Compound, Symmetry, Method, Mean Bader effective charge Q_B of Y [e], Mean Bader effective charge Q_B of Mg [e], Mean Bader effective charge Q_B of Ag [e]
YMg7Ag5, Imm2, r²SCAN, 1.48, 1.24, -2.01